Computed values

Compound & Space group & Case & Method & a-axis length [Å] & c-axis length [Å] & avg. dopant–NN distance (6 neighbors) [Å] & Relative change in volume per atom [%] \\
\hline
TaMoN2 & P63/mmc & O substituting for N, 1 in 16 & GGA-PBE & 2.907 & 11.53 & 2.283 & 0.380 \\